Simulation summary

Calculations on monoclinic CaMg5Se6 (C2/m, #12) with DFT (LDA) yield a hole mass (harmonic mean over directions) of 0.343 m_e.
With v2-sregTM, we obtain for orthorhombic BeZnS2 (Pmn21, #31) (remark: doubtful) a hole mass (harmonic mean over directions) of 0.736 m_e.